First-principles data

r²SCAN gives LaBiO2I2 in P4mm a mean atomic volume of 26.6 Å³/atom.